r2SCAN+rVV10 gives ThPb3Tl2Te6 (space group C2/m) a minimum Th–Te interatomic distance of 3.14 Å, a minimum Pb–Te interatomic distance of 3.16 Å and a minimum Tl–Te interatomic distance of 3.33 Å.